Calculated properties

HSE06 gives the (110) surface plane of Mg2Hf2Ti in I4/mmm, #139 (6.4 Å thick film) a N(E) within ~0.2 eV of EF of 0.912 states/eV per atom.